Computed values

Formula	Symmetry	Case	Theory	Remark	Result
Zr3HfS8	C222	-	PET-OMAD-S (machine-learned potential)	-	volume 22.7 Å³/atom
ZnMgO2(010) surface	Pmc2_1	16.8 Å film	optB88-vdW	doubtful: it includes the strain energy of another functional's geometry	γ_surf 1.65 J/m^2
Al3In(0001) surface	P6_3/mmc	5.1 Å film	PBE	-	mean nearest-neighbor separation 2.913 angstrom; film thickness t from the outermost nuclear positions 3.551 angstrom; minimum nearest-neighbour distance 2.875 angstrom
SnGeO4	I-4m2	-	PBE	-	cell length a 3.921 angstrom; lattice constant c 9.816 angstrom; mass density 5.619 g/cm³; mean nearest-neighbor separation 1.946 angstrom; mean separation ⟨d⟩ between tin and its 6 closest neighbors 2.062 angstrom
AlGa2As3(11-20) surface	P3m1	8.1 Å film	PBEsol	-	VBM depth below vacuum 5.13 eV
InAlPBi	Pmm2	-	PET-OMat-S (machine-learned potential)	-	volume 29.4 Å³/atom
Zn2STe	R3m	neutral point defect Va_Te, 28-atom cell	PBEsol	-	average outward displacement of the defect's nearest neighbors -0.392 angstrom; largest displacement of a host atom 0.758 angstrom
SnGaCu6	P-6m2	neutral point defect Ga_Cu (site 1 of 2), 24-atom cell	PBEsol	-	density of states within about 0.4 eV of the Fermi energy 0.270 states/eV per atom